## monoclinic niobium pentoxide (111) deposited on tetragonal Zr₃GeO₈(001)
r2SCAN+rVV10 with HSE06 band edges results
VBM of Nb₂O₅ relative to Zr₃GeO₈: 0.146 eV
CBM of Nb₂O₅ relative to Zr₃GeO₈: -1.46 eV

## I-42m Ag2BaGeS4(100) on F-43m GaAs(111)B
r2SCAN+rVV10 with HSE06 band edges results
VBM of Ag₂BaGeS₄ relative to GaAs: -0.333 eV
CBM of Ag₂BaGeS₄ relative to GaAs: -0.0126 eV

## cubic zirconium oxysulfide (100) deposited on tetragonal InGaAs₂(001) [zincblende (100)], coincidence cell 3
r2SCAN+rVV10 with HSE06 band edges results
VBM of ZrOS relative to InGaAs₂: -2.10 eV
CBM of ZrOS relative to InGaAs₂: 0.820 eV

## Pmc21 AlGaN2(010) [wurtzite (10-10)] on C2/m BaBiO3(001)
r2SCAN+rVV10 with HSE06 band edges results
VBM of AlGaN₂ relative to BaBiO₃: -0.810 eV
CBM of AlGaN₂ relative to BaBiO₃: 2.99 eV

## tetragonal Na₂HgO₂(001) deposited on hexagonal tungsten diselenide (0001)
r2SCAN+rVV10 with HSE06 band edges results
VBM of Na₂HgO₂ relative to WSe₂: 0.197 eV
CBM of Na₂HgO₂ relative to WSe₂: 1.57 eV

## cubic cadmium telluride (100) deposited on tetragonal thorium oxysulfide (001)
r2SCAN+rVV10 with HSE06 band edges results
VBM of CdTe relative to ThOS: 1.80 eV
CBM of CdTe relative to ThOS: 1.25 eV

## half-Heusler HoNiSb(100) deposited on cubic silicon(100), coincidence cell 2
r2SCAN+rVV10 with HSE06 band edges results
remark: 4f levels left out
VBM of HoNiSb relative to Si: 0.356 eV
CBM of HoNiSb relative to Si: -0.345 eV

## orthorhombic Sr₂SnS₄(100) deposited on cubic cadmium selenide (110)
r2SCAN+rVV10 with HSE06 band edges results
VBM of Sr₂SnS₄ relative to CdSe: -0.832 eV
CBM of Sr₂SnS₄ relative to CdSe: 1.36 eV

## Fd-3m CoCr2O4(100) on F-43m TiPtGe(100)
r2SCAN+rVV10 with HSE06 band edges results
VBM of CoCr₂O₄ relative to TiPtGe: -1.85 eV
CBM of CoCr₂O₄ relative to TiPtGe: 0.495 eV

## Fm-3m CrN(100) on Fd-3m MgAl2O4(100)
r2SCAN+rVV10 with HSE06 band edges results
VBM of CrN relative to MgAl₂O₄: 3.14 eV
CBM of CrN relative to MgAl₂O₄: -2.51 eV

## P42/mnm TiO2(100) on Pnma SnS(100)
r2SCAN+rVV10 with HSE06 band edges results
VBM of TiO₂ relative to SnS: -2.99 eV
CBM of TiO₂ relative to SnS: -0.845 eV

## trigonal silicon nitride (101̄0) deposited on monoclinic lanthanum disilicate (011)
r2SCAN+rVV10 with HSE06 band edges results
VBM of Si₃N₄ relative to La₂Si₂O₇: 0.865 eV
CBM of Si₃N₄ relative to La₂Si₂O₇: 0.0598 eV

## orthorhombic germanium selenide (100) deposited on rhombohedral thorium(IV) nitride (0001)
r2SCAN+rVV10 with HSE06 band edges results
VBM of GeSe relative to Th₃N₄: 0.489 eV
CBM of GeSe relative to Th₃N₄: -0.414 eV

## rhombohedral RbLaO₂(0001) deposited on hexagonal neodymium oxide (0001)
r2SCAN+rVV10 with HSE06 band edges results
remark: 4f levels left out
VBM of RbLaO₂ relative to Nd₂O₃: 3.77 eV
CBM of RbLaO₂ relative to Nd₂O₃: 3.25 eV

## Fm-3m Li2Se(110) on I41/amd ZrSiO4(100)
r2SCAN+rVV10 with HSE06 band edges results
VBM of Li₂Se relative to ZrSiO₄: 2.72 eV
CBM of Li₂Se relative to ZrSiO₄: -0.0965 eV

## P-3m1 Pr2O3(0001) on F-43m ZnS(111)B, fit 2
r2SCAN+rVV10 with HSE06 band edges results
remark: 4f levels left out
VBM of Pr₂O₃ relative to ZnS: -0.743 eV
CBM of Pr₂O₃ relative to ZnS: 1.05 eV

## α-SrTa₂O₆(001) deposited on monoclinic barium orthotitanate (101̄), coincidence cell 2
r2SCAN+rVV10 with HSE06 band edges results
VBM of SrTa₂O₆ relative to Ba₂TiO₄: -0.541 eV
CBM of SrTa₂O₆ relative to Ba₂TiO₄: -1.50 eV

## R-3c ZnCO3(10-14) on P21/c La2SiO5(10-1)
r2SCAN+rVV10 with HSE06 band edges results
VBM of ZnCO₃ relative to La₂SiO₅: -0.434 eV
CBM of ZnCO₃ relative to La₂SiO₅: -0.837 eV

## hexagonal boron nitride (0001) deposited on cubic beryllium sulfide (111)B
r2SCAN+rVV10 with HSE06 band edges results
VBM of BN relative to BeS: -2.12 eV
CBM of BN relative to BeS: -0.685 eV

## cubic SrN₂O₆(100) deposited on cubic germanium(100)
r2SCAN+rVV10 with HSE06 band edges results
VBM of SrN₂O₆ relative to Ge: -5.03 eV
CBM of SrN₂O₆ relative to Ge: 0.0840 eV

## Pmn21 AgCd2GaS4(100) on I41/amd TbVO4(100)
r2SCAN+rVV10 with HSE06 band edges results
remark: 4f levels left out
VBM of AgCd₂GaS₄ relative to TbVO₄: 2.23 eV
CBM of AgCd₂GaS₄ relative to TbVO₄: 0.000801 eV

## R-3 La4Ti3O12(0001) on R-3c LaAlO3(0001)
r2SCAN+rVV10 with HSE06 band edges results
VBM of La₄Ti₃O₁₂ relative to LaAlO₃: 0.908 eV
CBM of La₄Ti₃O₁₂ relative to LaAlO₃: 0.160 eV

## hafnium oxide (010) (Pbca) deposited on trigonal calcium metaantimonate (101̄2)
r2SCAN+rVV10 with HSE06 band edges results
VBM of HfO₂ relative to CaSb₂O₆: -0.410 eV
CBM of HfO₂ relative to CaSb₂O₆: 0.796 eV

## cubic SrN₂O₆(100) deposited on tetragonal strontium orthotitanate (001)
r2SCAN+rVV10 with HSE06 band edges results
VBM of SrN₂O₆ relative to Sr₂TiO₄: -4.33 eV
CBM of SrN₂O₆ relative to Sr₂TiO₄: -2.08 eV

## rhombohedral barium hexafluoronickelate(IV) (112̄0) deposited on orthorhombic SrSi₆N₈(100)
r2SCAN+rVV10 with HSE06 band edges results
VBM of BaNiF₆ relative to SrSi₆N₈: -2.08 eV
CBM of BaNiF₆ relative to SrSi₆N₈: -2.54 eV

## rhombohedral bismuth selenide (0001) deposited on orthorhombic sodium tetrafluoroaluminate (010)
r2SCAN+rVV10 with HSE06 band edges results
VBM of Bi₂Se₃ relative to NaAlF₄: 4.07 eV
CBM of Bi₂Se₃ relative to NaAlF₄: -5.00 eV

## F-43m CdS(110) on Cmc21 BaMgF4(010)
r2SCAN+rVV10 with HSE06 band edges results
VBM of CdS relative to BaMgF₄: 4.24 eV
CBM of CdS relative to BaMgF₄: -3.12 eV

## hexagonal sodium peroxide (101̄0) deposited on B1 magnesium oxide (100)
r2SCAN+rVV10 with HSE06 band edges results
VBM of NaO relative to MgO: 0.656 eV
CBM of NaO relative to MgO: -2.06 eV

## tetragonal BaZrN₂(001) deposited on B1 magnesium oxide (100)
r2SCAN+rVV10 with HSE06 band edges results
VBM of BaZrN₂ relative to MgO: 1.75 eV
CBM of BaZrN₂ relative to MgO: -2.96 eV

## tetragonal InGaP₂(100) [zincblende (110)] deposited on monoclinic ScAl₃N₄(010) [wurtzite (11-20)]
r2SCAN+rVV10 with HSE06 band edges results
VBM of InGaP₂ relative to ScAl₃N₄: 1.64 eV
CBM of InGaP₂ relative to ScAl₃N₄: -1.61 eV

## cubic perovskite potassium magnesium hydride (110) deposited on orthorhombic calcium titanate (001)
r2SCAN+rVV10 with HSE06 band edges results
VBM of KMgH₃ relative to CaTiO₃: 1.21 eV
CBM of KMgH₃ relative to CaTiO₃: 0.901 eV

## β-BiF₃(010) deposited on cubic potassium hexachloropalladate(IV) (100)
r2SCAN+rVV10 with HSE06 band edges results
VBM of BiF₃ relative to K₂PdCl₆: -2.25 eV